Simulation summary

| Compound | Space group | Functional | Formation energy [eV per atom] |
|---|---|---|---|
| monoclinic NbW₃GeSi₇ | Cm | r2SCAN | -0.29 |